First-principles data

Crystal	System	Method	Shortest nonbonded O···Si distance between adsorbate O and surface Si [Å]	Largest change in carbon-oxygen bond length on adsorption [Å]	Largest change in carbon-hydrogen bond length on adsorption [Å]	Largest change in oxygen-hydrogen bond length on adsorption [Å]
MeOH adsorbed on α-cristobalite SiO2(101) with 4.9 F per nm²	coverage 0.61 per nm², intact	r2SCAN+rVV10	3.11	0.008	-0.002	0.002